crystal	space group	case	theory	remark	result
an isolated pair of neutral Kr and Mo atoms	-	lowest electronic state found, spin-unrestricted	scalar-relativistic r²SCAN	-	expectation value of the S² operator with the atoms 3.5 Å apart 12
amorphous In-Zn-O with In:Zn = 2:1	-	In atom (bonded to 6 O at 2.14 to 2.21 Å), undefected host, quenched structure no. 1	LAK on r²SCAN geometries	such values missed their lab check, which had only other elements; a learned potential made the glass	C_Q(¹¹⁵In) -81 MHz
the gas-phase reaction [FeI2]2 → 2 FeI2	-	-	a collision-limit estimate on ωB97M(2)//PBE0-D3(BJ)	not checked against measurements; a ground state's spin is unsure	log10 k∞ (s⁻¹), upper bound, 200 °C -0.3; log10 k∞ (s⁻¹), upper bound, 300 °C 3.0; log10 k∞ (s⁻¹), upper bound, 400 °C 5.3
gaseous RuBr(CO)4⁺	-	singlet, cation of: bromotetracarbonylruthenium	ωB97X-D3(BJ)	-	distance between the ruthenium and bromine atoms 2.395 Å; center-to-ligand d_min(Ru–C) 1.867 Å; maximum centre-to-ligand Ru–C distance 2.009 Å; θ_min(Br–Ru–C) 85 degrees; largest ∠Br–Ru–C 162 degrees; smallest C–Ru–C bond angle 89 degrees
low quartz (SiO2)	-	B_Si center, spin state with total moment 2 μB for defect charge +1 and 1 μB for defect charge 0, metastable form of the defect at charge 0	DD-r²SCAN	the same atoms are lower as another defect; such barriers missed their lab check, and real ones can be far lower	hole capture barrier Eb (classical, CCD, initial charge state q = 0) 0.02 eV; hole capture barrier from Marcus theory (initial charge state 0) 0.00 eV
gas-phase dissociative ionization e⁻ + SbPhCl2 → SbCl2⁺ + Ph + 2 e⁻	-	-	PBE0-D3(BJ)//ωB97X-D3(BJ)	not checked against measurements	thermodynamic threshold (T = 0 K) 11.18 eV
bare W(110)	-	O atom (bonded to 3 W of the surface) of reacted MoOCl4 (split into Cl2Mo (on W), O (on W) and 2 × Cl (on W)), coverage 0.88 per nm²	r²SCAN+rVV10	other products may be lower	length of the shortest bond from oxygen to surface tungsten 2.03 Å; longest O–W(surf) bond length 2.09 Å; height above the topmost non-hydrogen atom of the adsorbate-free surface 1.2 Å
gas-phase ion-pair formation e⁻ + GaMe3(CO) → GaMe2(CO)⁺ + CH3⁻ + e⁻	-	-	CCSD(T)//ωB97X-D3(BJ)	not checked against measurements	thermodynamic threshold (T = 0 K) 8.91 eV
ZnSe	F-43m	lithium replacing zinc at the intrinsic stacking fault on the (111) plane, in the q = -1 charge state	HSE06 on r²SCAN geometries	not checked against measurements	dopant segregation energy at the site closest to the fault plane, taken from the side of the polar fault with the lower dopant energy, negative values meaning segregation is favored 0.004 eV; dopant segregation energy at the most favorable site near the fault, taken from the side of the polar fault with the lower dopant energy, negative values meaning segregation is favored -0.004 eV
lanthanum and niobium co-doped tetragonal-phase Hf0.5Zr0.5O2 (P42/nmc), at 12.5% and 12.5% of cation sites, respectively	-	σ = 0, single SQS configuration, Hf12Zr12La4Nb4O64	r²SCAN+rVV10	not checked against measurements; the tetragonal cell is distorted, and is tetragonal only on average	mean high-frequency relative permittivity 5.00
H2PO4⁻-assisted hydrolysis of the Si–N bond in Si(NH2)2F-NHSiH3 (a silicon nitride cluster model) in aqueous solution	-	plus 3 explicit H2O, etchant conc. 1 M, proceeding associatively	ωB97M-V/SMD//B3LYP-D4	this method missed its lab check	Gibbs energy of the eighth transition state relative to the separated reactants (Si-N breaks, 25 °C) -24.7 kJ/mol; Gibbs free energy of the product complex relative to the separated reactants at 25 °C -66.2 kJ mol⁻¹
polar Pca2₁ phase of Hf0.5Zr0.5O2 with 9.38 cat.% Zn and compensating vacancies on 4.69% of O sites	-	no applied stress, random alloy modelled by one Zr15Hf14Zn3O61 SQS, single-domain, axis convention: 1 the longest axis, 3 parallel to P on the fluorite-referenced branch	r²SCAN+rVV10	not checked against measurements; linear only in small strains	elastic stiffness C44 67 GPa; elastic stiffness C55 68 GPa; elastic stiffness C66 77 GPa
MoO2F2* + Al* -> MoO2F* + AlF* on Mo (110)	-	-	optB88-vdW//rev-vdW-DF2	this method puts whole depositions too far uphill	ΔE_rxn (species adsorbed separately) -0.93 eV
hydrogen interstitial (H_i) in amorphous Ga-Zn oxide with Ga:Zn = 1:5	-	sample average	hybrid DFT (HSE06)	a learned potential made the glass; not checked against measurements; the RPA puts such levels lower in energy	(+1/-1) transition level below the conduction band minimum (most stable site for each charge state, hydride only for charge -1) -0.55 eV
hydroxylated (-111) surface of monoclinic ZrO2 with 4.5 bridging OH groups per nm²	-	band of the O-H stretch of OH bonded to two Zr (6 modes per cell), cell area 1.3 nm²	r²SCAN+rVV10	such values missed their lab check in r2SCAN+rVV10	position of the band's lowest-lying mode in the harmonic approximation 3746 1/cm; maximum harmonic wavenumber among the band's modes 3777 1/cm
Ag occupying Ru sites at a symmetric tilt boundary in CsCl-type RuAl (Σ = 5, boundary plane (310), tilt axis [001])	-	3.55 solute atoms/nm²	LAK + Landauer transport	the same calculation in r2SCAN missed its lab check on pure metals' clean boundaries; the solute hardly binds there; the solute's site lies off the boundary plane; may not be converged	RA_doped − RA_clean -0.18 fΩ m²; area-specific resistance 2.39 fΩ m²; electron reflection coefficient R (mean) 75.7 %; areal Landauer conductance 0.3164 ×10¹⁵ S/m²
isolated ZnO(10-10) slab of 6 cation planes built from the P6_3mc wurtzite phase	-	cell: 2×1, cell area: 34 Å², NH3 uptake: 2 per face per cell	r²SCAN+rVV10	not checked against measurements	⟨dM–NH2⟩ for 1-coordinate surface NH2 1.94 Å; average net charge from Bader analysis of surface NH2 coordinated to 1 metal center -0.61 e; ⟨dM–NH3⟩ for 1-coordinate surface NH3 2.04 Å; average net charge from Bader analysis of surface NH3 coordinated to 1 metal center 0.08 e; mean bond length of surface oxygen with 3 cation neighbours 1.92 Å; average Bader charge on surface O atoms bonded to 3 cations -1.26 e
dissociative electron attachment to gas-phase MgCl(SH) yielding Mg(SH)⁻ + Cl	-	-	ωB97M-V//ωB97X-D3(BJ)	not checked against measurements	thermodynamic threshold (T = 0 K) 3.37 eV
NbBr2(a) → NbBr(a) + Br(a) on the Si-terminated (10-12) face of NbSi2	-	-	optB88-vdW//rev-vdW-DF2	this method puts whole depositions too far uphill; the surface itself rearranges	ΔE_rxn (species adsorbed separately) -0.01 eV
amorphous mixed oxide of indium, gallium and zinc in the atomic proportions 4:2:3	-	O atom (bonded to 3 In and 1 Ga; 4.00 Å from the defect) at an O vacancy holding two H (charge +2; as one H on metal and a hydroxyl; the missing O was bonded to 3 In and 1 Zn; nearest metals In at 2.0 Å, Zn at 2.1 Å, In at 2.3 Å, In at 2.7 Å and Ga at 3.1 Å)	LAK on r²SCAN geometries	such values missed their lab check; a learned potential made the glass; the sign means little, as η is near 1	NQCC C_Q for ¹⁷O 2.19 MHz
reaction 3 Al(CH3CH(CH2)CH3)3(g) + Ir(CH2CHCH2)(CO)3(g) → IrAl3(s) + 9 CH3C(CH2)CH3(g) + 3/2 C2H2(g) + 3 CO(g) + 11/2 H2(g)	-	-	CCSD(T) with measured sublimation enthalpies and rev-vdW-DF2's formation energy of the solid	-	change in enthalpy on reaction, ΔH, at 298 K 7.22 eV
gas-phase ligand exchange Pt(acac)2 + SiH2Cl2 → Pt(acac)Cl + SiH2ClOC(CH3)(CHC(CH3)(O))	-	acac: acetylacetonate	transition-state theory with Eckart tunneling on ωB97M-V//ωB97X-D3(BJ)	not checked against measurements	log10 k at 100 °C (high-pressure limit, k in cm³ molecule⁻¹ s⁻¹) -29.9; log10 k at 200 °C (high-pressure limit, k in cm³ molecule⁻¹ s⁻¹) -26.7; log10 k at 300 °C (high-pressure limit, k in cm³ molecule⁻¹ s⁻¹) -24.6; log10 k at 400 °C (high-pressure limit, k in cm³ molecule⁻¹ s⁻¹) -23.1
amorphous RuO2 film on Ru(0001) bearing 3.8 OH/nm² (model of the native oxide on Ru)	-	reaction O-[C4H12NSi]* + MoCl5 → O-MoCl4* + [C4H12NSi]Cl at a full inhibitor layer of bis(dimethylamino)dimethylsilane (bound by SiMe2(NMe2)2 + H* → SiC4H12N* + C2H7N; 1.9 per nm²), 1.57 nm² supercell	rev-vdW-DF2//r²SCAN+rVV10	not checked against measurements; a structure isn't fully relaxed; from a constrained structure, not a true saddle; its electronic state is in doubt; one patch of a glass that a learned potential made; the adsorbed precursor is ionized, so this holds only at about one per cell; the true top may be higher	barrier height measured from the adsorbed state 2.62 eV
amorphous mixed oxide of indium, gallium and zinc in the atomic proportions 5:1:3	-	Zn atom (bonded to 4 O; 2.63 Å from the defect) at an O vacancy holding two H (charge 0; as two H on metals; the missing O was bonded to 3 In and 1 Zn; nearest metals In at 1.9 Å, In at 2.5 Å, In at 2.5 Å, Zn at 2.6 Å and In at 3.6 Å)	HSE06 on r²SCAN geometries	such values missed their lab check; a learned potential made the glass	C_Q(⁶⁷Zn) 30.6 MHz
zinc-blende BAs	-	v_B center, total magnetic moment 3 μB for q = 0 and 2 μB for q = -1	HISS	the spin is unsure; such values missed their lab check	emission bandwidth at 0 K for hole capture by a center of charge -1 0.15 eV
the gas-phase ion-pair formation e⁻ + LiBr → Li⁺ + Br⁻ + e⁻	-	-	B2GP-PLYP-D3(BJ)//ωB97X-D3(BJ)	not checked against measurements	thermodynamic threshold (T = 0 K) 6.35 eV
Si	-	(C_i + C_i) complex, charge -1, C2h symmetry, atom: the defect's C with the longer distance to its nearest Si, with 3 Si as neighbours	DFT (r2SCAN)	-	Einstein frequency along the stiffest axis (all other atoms fixed) 1011 1/cm; second-highest vibrational wavenumber from the single-atom partial Hessian (all other atoms frozen) 614 1/cm; single-atom vibrational frequency in the softest direction with all other atoms frozen 298 1/cm
RhAl	Pm-3m	interstitial O, under 1 bar of O2, if no compound forms	PBEsol on rescaled r²SCAN geometries	not checked against measurements	log₁₀ ceq (dissolved O atoms per host atom, T = 100 °C) -9.2; log₁₀ ceq (dissolved O atoms per host atom, T = 400 °C) -7.0; log₁₀ ceq (dissolved O atoms per host atom, T = 800 °C) -5.9
the aqueous equilibrium [In(H2O)6]³⁺ + C2H3N3 ⇌ [In(C2H3N3)(H2O)5]³⁺ + H2O	-	ligand, in any protonation state: 1,2,4-triazole	ωB97M-V/SMD//B3LYP-D4 with no outer waters	this method missed its lab check; the method's mean absolute error on like measurements is 8.1 log units	lg K for complex formation at 25 °C 1.5; standard Gibbs free energy of reaction at 25 °C -8.5 kJ mol⁻¹
MeCp adsorbed on Ir(111) precovered with 5.6 CO per nm²	-	surface cell area 1.61 nm²	RPBE//rev-vdW-DF2	the same calculation in rev-vdW-DF2 missed its lab check on clean surfaces	reaction energy of formation from gaseous CH4 and gaseous H2 7.22 eV
polar dissociation of an isolated ScH2 molecule to ScH⁺ and H⁻ by electron impact	-	-	PBE0-D3(BJ)//ωB97X-D3(BJ)	not checked against measurements	thermodynamic threshold (T = 0 K) 8.37 eV
Ge	Fd-3m	Ge-site Zn impurity at the 90-degree Shockley partial dislocation, Burgers vector 1/6⟨112⟩, line along ⟨110⟩, glide plane (111), core structure: glide set, with the double-period reconstruction, one defect per 16.1 Å of line	HSE06 on r²SCAN geometries	the same calculation in r2SCAN missed its lab check in Si; an electronic state is unsure	binding energy to the dislocation (positive = attractive) at a Fermi level 0.04 eV above the VBM 0.79 eV; binding energy to the dislocation (positive = attractive) at a Fermi level 0.61 eV above the VBM 0.56 eV